{"formula": "laurionite-type SrHOI (010) surface", "case": "film 6.3 angstroms in thickness", "xc": "HSE12+SOC", "remark": "doubtful: it includes the strain energy of another functional's geometry", "surface energy σ [J/m2]": 0.5}
{"formula": "RbMnVCl6", "sg": "P312", "case": "(11-20) surface, 12.6 Å film", "xc": "PBEsol", "surface energy σ [J/m2]": 0.2}
{"formula": "BaMg2O3 (100) surface", "sg": "Immm", "case": "film 5.3 angstroms in thickness", "xc": "HISS", "remark": "doubtful: it includes the strain energy of another functional's geometry", "surface energy σ [J/m2]": 1.5}
{"formula": "Au5Cu", "sg": "Amm2", "case": "(010) surface, 5.7 Å film", "xc": "HSE06", "remark": "doubtful: it includes the strain energy of another functional's geometry", "surface energy σ [J/m2]": 0.9}
{"formula": "Ni8ZnSi2", "sg": "Immm", "case": "(001) surface, 15.8 Å film", "xc": "r²SCAN+rVV10", "surface energy σ [J/m2]": 2.8}
{"formula": "ordered Sn0.5Ge0.5O2 (100) surface", "sg": "Pmmm", "case": "film 7.6 angstroms in thickness", "xc": "PBEsol+D3(BJ)", "remark": "doubtful: it includes the strain energy of another functional's geometry", "surface energy σ [J/m2]": 2.2}
{"formula": "CdZn4S5", "sg": "Imm2", "case": "(010) surface, 9.6 Å film", "xc": "SOGGA", "remark": "doubtful: it includes the strain energy of another functional's geometry", "surface energy σ [J/m2]": 0.5}
{"formula": "Nb2Fe", "sg": "I4/mcm", "case": "(100) surface, 9.0 Å film", "xc": "PBEsol", "surface energy σ [J/m2]": 2.9}
{"formula": "CaY2Au2CuIn3 (110) surface", "sg": "Amm2", "case": "film 7.1 angstroms in thickness", "xc": "r2SCAN", "surface energy σ [J/m2]": 1.2}
{"formula": "ScHfRhZn", "sg": "P4mm", "case": "(110) surface, 6.9 Å film", "xc": "HSE06", "remark": "doubtful: it includes the strain energy of another functional's geometry", "surface energy σ [J/m2]": 1.6}
{"formula": "CaRh2Ge2 (100) surface", "sg": "P4/nmm", "case": "film 6.3 angstroms in thickness", "xc": "PET-OMat-S (machine-learned potential)", "surface energy σ [J/m2]": 1.1}
{"formula": "VRh", "sg": "Cmmm", "case": "(100) surface, 8.6 Å film", "xc": "BEEF-vdW", "remark": "doubtful: it includes the strain energy of another functional's geometry", "surface energy σ [J/m2]": 2.8}
{"formula": "Rb2PBr5 (100) surface", "sg": "I4mm", "case": "film 11.6 angstroms in thickness", "xc": "r2SCAN", "surface energy σ [J/m2]": 0.1}
{"formula": "Pb2SnS3 (100) surface", "sg": "Immm", "case": "film 4.1 angstroms in thickness", "xc": "PBEsol", "surface energy σ [J/m2]": 0.2}
{"formula": "V3Mo2Ru (101) surface", "sg": "P4/mmm", "case": "film 11.4 angstroms in thickness", "xc": "optB88-vdW", "remark": "doubtful: it includes the strain energy of another functional's geometry", "surface energy σ [J/m2]": 3.1}
{"formula": "UAs2", "sg": "P4/nmm", "case": "(100) surface, 3.9 Å film", "xc": "PBEsol", "surface energy σ [J/m2]": 1.2}